Calculated properties

TiGeSi (space group #43), Zr<sub>Ti</sub>, doped with 12.5% zirconium
functional: DFT (PBEsol)
DOS near E<sub>F</sub> (about ±0.4 eV): 0.354 states/eV per atom

NbAsP (space group #12)
functional: DFT (PBE)
DOS near E<sub>F</sub> (about ±0.4 eV): 0.162 states/eV per atom

Re<sub>3</sub>As<sub>2</sub>S<sub>3</sub> (space group #189), neutral As<sub>Re</sub>, supercell size: 24 atoms
functional: DFT (PBE)
DOS near E<sub>F</sub> (about ±0.4 eV): 0.565 states/eV per atom

TiRuIr2O8 (space group Pmmm)
functional: r2SCAN meta-GGA
DOS near E<sub>F</sub> (about ±0.4 eV): 0.475 states/eV per atom

TaWN<sub>2</sub> (space group #156), ε<sub>biaxial</sub> = -1.2%, strain plane (0001)
functional: DFT (PBEsol)
DOS near E<sub>F</sub> (about ±0.4 eV): 0.375 states/eV per atom

zirconium sulfocarbide MAX phase (space group #194), Cl<sub>S</sub>, sublattice concentration 1/8
functional: r2SCAN meta-GGA
DOS near E<sub>F</sub> (about ±0.4 eV): 0.263 states/eV per atom

NbWO<sub>4</sub> (space group #187), Bi<sub>Nb</sub>, sublattice concentration 1/4
functional: r2SCAN+SOC
DOS near E<sub>F</sub> (about ±0.4 eV): 0.068 states/eV per atom

NbWSe<sub>4</sub> (space group #51), As<sub>Se</sub> (next to 1 Nb and 2 W), sublattice concentration 1/16
functional: PBE+D3(BJ)
DOS near E<sub>F</sub> (about ±0.4 eV): 0.508 states/eV per atom

V<sub>2</sub>InB<sub>2</sub> (space group #65)
functional: revTPSS
DOS near E<sub>F</sub> (about ±0.4 eV): 0.788 states/eV per atom

diamond cubic elemental tin, P<sub>Sn</sub>, sublattice concentration 1/32
functional: DFT (PBEsol)
remark: doubtful
DOS near E<sub>F</sub> (about ±0.4 eV): 0.148 states/eV per atom

TiWMoReS<sub>8</sub> (space group #25)
functional: GFN1-xTB (tight binding)
remark: doubtful: it relaxed to a cell whose proportions differ from the given one's by over 8%
DOS near E<sub>F</sub> (about ±0.4 eV): 0.282 states/eV per atom
Voigt–Reuss–Hill shear modulus: 23.47 GPa
Hill Young's modulus E<sub>H</sub>: 61.45 GPa
largest normal-mode wavenumber at the simulation cell's Brillouin-zone center: 429.4 1/cm

NbSiC<sub>2</sub> (space group #186), neutral Si<sub>Nb</sub>, supercell size: 32 atoms
functional: r2SCAN meta-GGA
DOS near E<sub>F</sub> (about ±0.4 eV): 0.348 states/eV per atom

Ga<sub>2</sub>CO (space group #156)
functional: DFT (PBEsol)
DOS near E<sub>F</sub> (about ±0.4 eV): 0.103 states/eV per atom

Sn<sub>3</sub>SiGe<sub>4</sub> (space group #215), P<sub>Ge</sub>, doped with 25% phosphorus
functional: DFT (PBE)
remark: doubtful
DOS near E<sub>F</sub> (about ±0.4 eV): 0.289 states/eV per atom

Ag3Cu3Sn2 (space group Pmm2), neutral Sn vacancy (site 2 of 2), under -0.75% of biaxial strain in the (100) plane (on the ordered crystal's own axes), 32-atom cell
functional: DFT (PBE)
DOS near E<sub>F</sub> (about ±0.4 eV): 0.274 states/eV per atom

HfWC (space group #156), B<sub>C</sub>, sublattice concentration 1/9
functional: r2SCAN meta-GGA
DOS near E<sub>F</sub> (about ±0.4 eV): 0.393 states/eV per atom